Task: estimate the hybrid DFT (HSE06) result for an interstitial ruthenium atom in Si-I (neutral defect with 2 unpaired electrons) (remark: from a small supercell, whose images affect the defect strongly).
Answer: distance from Ru to Si (the 4 nearest Si) 2.44 Å, stretching force constant between Ru and Si (the 4 nearest Si) 4.3 eV/Å², distance from Ru to Si (the 5th to 10th nearest Si) 2.72 Å and stretching force constant between Ru and Si (the 5th to 10th nearest Si) 1.5 eV/Å²